| Compound | Space group | System | Method | Energy relative to the unstrained cell [meV/atom] | Mean in-plane stress, positive in tension [GPa] |
|---|---|---|---|---|---|
| monoclinic In₅GaN₂As₄ | Cm, #8 | -3% (010) biaxial strain, out-of-plane dimension fixed | GAM | 19.27 | -4.234 |